Calculated properties

Calculations on PdPt (space group R-3m) (NSP calculation) with r2SCAN meta-GGA yield a mass density of 16.55 g/cc, an E_coh per atom of 4.88 eV/atom and a DOS(E_F) of 2.134 per eV per atom. Calculations on CuScS2 (space group P3m1) with r2SCAN+rVV10 yield a mass density of 4.01 g/cc, a signed distance to the hull of all other phases (positive above) of -30 meV atom⁻¹ and an E_coh per atom of 5.12 eV/atom. With r2SCAN+rVV10, we obtain for Ba2CuO2Br (space group R-3m) a mass density of 4.85 g/cc, a signed distance to the hull of all other phases (positive above) of -6 meV atom⁻¹ and an E_coh per atom of 4.90 eV/atom. With r2SCAN meta-GGA, we obtain for KTh4As5 (space group R-3m) a mass density of 7.62 g/cc, a signed distance to the hull of all other phases (positive above) of -1 meV atom⁻¹, an E_coh per atom of 5.33 eV/atom and a DOS(E_F) of 0.32 per eV per atom. Calculations on YPd2Si2 (space group I4/mmm) with r2SCAN meta-GGA yield a mass density of 7.00 g/cc, a signed distance to the hull of all other phases (positive above) of -70 meV atom⁻¹, an E_coh per atom of 5.31 eV/atom and a DOS(E_F) of 0.42 per eV per atom. With r2SCAN+rVV10, we obtain for LiOH (space group P4/nmm) a mass density of 1.56 g/cc, a signed distance to the hull of all other phases (positive above) of 7 meV atom⁻¹ and an E_coh per atom of 3.93 eV/atom. Experimentally, LiOH (P4/nmm) has a density of 1.46 g/cm³ (tetragonal, 298 K) and a cohesive energy of 266.48 kcal/mol, or 3.8519 eV per atom (single crystal, atomization enthalpy at 298.15 K). With r2SCAN meta-GGA, we obtain for ScPdAl2 (space group Cmcm) a mass density of 4.93 g/cc, a signed distance to the hull of all other phases (positive above) of -16 meV atom⁻¹ and a DOS(E_F) of 0.43 per eV per atom. With r2SCAN meta-GGA, we obtain for LaRu2P2 (space group I4/mmm) a mass density of 7.53 g/cc, an E_coh per atom of 5.81 eV/atom and a DOS(E_F) of 0.54 per eV per atom. With r2SCAN meta-GGA, we obtain for Rh2GaSn2 (space group P-3m1) a mass density of 9.43 g/cc, a signed distance to the hull of all other phases (positive above) of 40 meV atom⁻¹, an E_coh per atom of 4.51 eV/atom and a DOS(E_F) of 0.23 per eV per atom. With r2SCAN meta-GGA, we obtain for layered perovskite NaYTiO4 (space group Pbcm) a mass density of 4.27 g/cc, a signed distance to the hull of all other phases (positive above) of 21 meV atom⁻¹ and an E_coh per atom of 6.29 eV/atom. Calculations on Sr2ClF3 (space group P-3m1) with r2SCAN meta-GGA yield a mass density of 4.24 g/cc, a signed distance to the hull of all other phases (positive above) of 63 meV atom⁻¹ and an E_coh per atom of 5.10 eV/atom. Calculations on corderoite (Hg3S2Cl2) with r2SCAN+rVV10 yield a mass density of 6.85 g/cc, a signed distance to the hull of all other phases (positive above) of -62 meV atom⁻¹ and an E_coh per atom of 2.13 eV/atom. Measurements on it find a density of 6.845 g/cm³ (corderoite, calculated from X-ray cell). Calculations on Al2GeSiSe6 (space group P1) with r2SCAN+rVV10 yield a mass density of 3.90 g/cc, a signed distance to the hull of all other phases (positive above) of 71 meV atom⁻¹ and an E_coh per atom of 3.88 eV/atom. With r2SCAN+rVV10, we obtain for LiAcTe2 (space group P3m1) a mass density of 5.49 g/cc, a signed distance to the hull of all other phases (positive above) of 76 meV atom⁻¹ and an E_coh per atom of 4.17 eV/atom. With r2SCAN meta-GGA, we obtain for In2GaAlO6 (space group Pm) a mass density of 6.27 g/cc, a signed distance to the hull of all other phases (positive above) of 29 meV atom⁻¹ and an E_coh per atom of 5.07 eV/atom. Calculations on CaThGe3 (space group Immm) with DFT (PBEsol) yield a mass density of 7.04 g/cc and a DOS(E_F) of 0.27 per eV per atom. Calculations on SmNi2Sb2 (space group P4/nmm) with r2SCAN meta-GGA yield a mass density of 8.71 g/cc, a signed distance to the hull of all other phases (positive above) of 28 meV atom⁻¹ and a DOS(E_F) of 0.39 per eV per atom. With r2SCAN meta-GGA, we obtain for Cu2Al (space group I4/mmm) a mass density of 6.96 g/cc, a signed distance to the hull of all other phases (positive above) of 10 meV atom⁻¹, an E_coh per atom of 4.02 eV/atom and a DOS(E_F) of 0.22 per eV per atom. With r2SCAN+rVV10, we obtain for LiInF4 (space group Pbcn) a mass density of 4.82 g/cc and an E_coh per atom of 4.29 eV/atom. Calculations on LiTb3MgNi3 (space group Cm) with r2SCAN meta-GGA yield a mass density of 6.90 g/cc and a DOS(E_F) of 0.713 per eV per atom. With r2SCAN meta-GGA, we obtain for TlThN (space group P4/nmm) a mass density of 10.51 g/cc, a signed distance to the hull of all other phases (positive above) of -113 meV atom⁻¹, an E_coh per atom of 5.54 eV/atom and a DOS(E_F) of 0.45 per eV per atom. Calculations on RaSr2TeO6 (space group R3) with DFT (PBEsol) yield a mass density of 6.66 g/cc. With r2SCAN+rVV10, we obtain for Be2PoTe (space group P3m1) a mass density of 6.22 g/cc, a signed distance to the hull of all other phases (positive above) of 13 meV atom⁻¹ and an E_coh per atom of 3.46 eV/atom. With DFT (PBE), we obtain for Ba3Mo4Rh2P6 (space group I4/mmm) a mass density of 6.35 g/cc, a signed distance to the hull of all other phases (positive above) of 28 meV atom⁻¹, an E_coh per atom of 5.00 eV/atom and a DOS(E_F) of 0.60 per eV per atom.